Calculated properties

ordered Mg₀.₅Zn₀.₅TiO₃ (R3); SevenNet-0 (machine-learned potential); formation energy referenced to the R-3 phases of ZnTiO₃ and MgTiO₃: -2.326 meV/atom